First-principles data

removal of N₂ from gaseous Ni(CO)₂(N₂) to leave Ni(CO)₂
functional: r²SCAN-D4//ωB97X-D3(BJ)
remark: not checked against measurements
dissociation energy at 0 K: 0.88 eV

gas-phase dissociation AlH2(OSiMe3) → AlH(OSiMe3) + H
functional: r²SCAN-D4//ωB97X-D3(BJ)
remark: not checked against measurements
dissociation energy at 0 K: 3.39 eV

reaction CrOCl₂(g) → CrCl₂(g) + O(g)
functional: PBE0-D3(BJ)//ωB97X-D3(BJ)
remark: not checked against measurements
dissociation energy at 0 K: 4.45 eV

the gas-phase dissociation AsH(NHMe)2 → AsH(NHMe) + NHMe
functional: r²SCAN-D4//ωB97X-D3(BJ)
remark: not checked against measurements
dissociation energy at 0 K: 2.33 eV

reaction CF₃OCH₃(g) → CH₃OCF₂(g) + F(g), parent molecule: methyl trifluoromethyl ether
functional: B2GP-PLYP-D3(BJ)//ωB97X-D3(BJ)
remark: not checked against measurements
dissociation energy at 0 K: 5.34 eV

the gas-phase dissociation Ga(OMe)2 → Ga(OMe) + OCH3
functional: B2GP-PLYP-D3(BJ)//ωB97X-D3(BJ)
remark: not checked against measurements
dissociation energy at 0 K: 1.57 eV

reaction ZrHF₂(g) → ZrF₂(g) + H(g)
functional: PBE0-D3(BJ)//ωB97X-D3(BJ)
remark: not checked against measurements; a ground state's spin is unsure
dissociation energy at 0 K: 3.08 eV

reaction CH₃CF₂CH₃(g) → CH₃CFCH₃(g) + F(g), parent molecule: 2,2-difluoropropane
functional: r²SCAN-D4//ωB97X-D3(BJ)
remark: not checked against measurements
dissociation energy at 0 K: 5.03 eV

the gas-phase dissociation WOI2 → WI2 + O
functional: ωB97M-V//ωB97X-D3(BJ)
remark: not checked against measurements
dissociation energy at 0 K: 7.54 eV

reaction SiBr₂I(g) → SiBr₂(g) + I(g)
functional: CCSD(T)//ωB97X-D3(BJ)
remark: not checked against measurements
dissociation energy at 0 K: 1.35 eV

gas-phase dissociation Hf(NMe2)2 → Hf(NMe2) + NMe2
functional: r²SCAN-D4//ωB97X-D3(BJ)
remark: not checked against measurements
dissociation energy at 0 K: 3.69 eV

gas-phase dissociation MoCpMe(CO) → MoCpMe + CO
functional: B2GP-PLYP-D3(BJ)//ωB97X-D3(BJ)
remark: not checked against measurements; a ground state's spin is unsure
dissociation energy at 0 K: 1.67 eV

the gas-phase dissociation MoMe(CO)2 → Mo(CO)2 + CH3
functional: r²SCAN-D4//ωB97X-D3(BJ)
remark: not checked against measurements; a ground state's spin is unsure
dissociation energy at 0 K: 2.47 eV

the gas-phase dissociation Rh(C5Me5)(CO)2 → Rh(CO)2 + C5Me5
functional: r²SCAN-D4//ωB97X-D3(BJ)
remark: not checked against measurements
dissociation energy at 0 K: 3.63 eV

the gas-phase dissociation AlMe(acac) → Al(acac) + CH3, acac: acetylacetonato
functional: B2GP-PLYP-D3(BJ)//ωB97X-D3(BJ)
remark: not checked against measurements
dissociation energy at 0 K: 1.89 eV

the gas-phase dissociation Ir(PMe3) → Ir + PMe3
functional: PBE0-D3(BJ)//ωB97X-D3(BJ)
remark: not checked against measurements; includes a large, rough spin-orbit shift
dissociation energy at 0 K: 2.73 eV

gas-phase dissociation SiMe3(acac) → SiMe3 + acac, acac: acetylacetonato
functional: PBE0-D3(BJ)//ωB97X-D3(BJ)
remark: not checked against measurements
dissociation energy at 0 K: 4.02 eV

gas-phase dissociation Si(GeH3)(OMe)3 → Si(GeH3)(OMe)2 + OCH3
functional: ωB97M-V//ωB97X-D3(BJ)
remark: not checked against measurements
dissociation energy at 0 K: 5.05 eV

gas-phase dissociation GaH3(thf) → GaH2(thf) + H, thf: tetrahydrofuran
functional: PBE0-D3(BJ)//ωB97X-D3(BJ)
remark: not checked against measurements
dissociation energy at 0 K: 3.39 eV

gas-phase dissociation WOCl4(PMe3) → WOCl3(PMe3) + Cl
functional: B2GP-PLYP-D3(BJ)//ωB97X-D3(BJ)
remark: not checked against measurements
dissociation energy at 0 K: 2.39 eV

gas-phase dissociation MoEtCl → MoEt + Cl
functional: r²SCAN-D4//ωB97X-D3(BJ)
remark: not checked against measurements
dissociation energy at 0 K: 4.40 eV

reaction CrO₂F(g) → CrO₂(g) + F(g)
functional: r²SCAN-D4//ωB97X-D3(BJ)
remark: not checked against measurements; the double hybrid and the other functionals disagree
dissociation energy at 0 K: 5.38 eV

reaction LaBr₂(g) → LaBr(g) + Br(g)
functional: ωB97M-V//ωB97X-D3(BJ)
remark: not checked against measurements; a ground state's spin is unsure; spin-contaminated
dissociation energy at 0 K: 4.46 eV

removal of N₂ from gaseous Rh(CO)(N₂) to leave Rh(CO)
functional: B2GP-PLYP-D3(BJ)//ωB97X-D3(BJ)
remark: not checked against measurements
dissociation energy at 0 K: 0.91 eV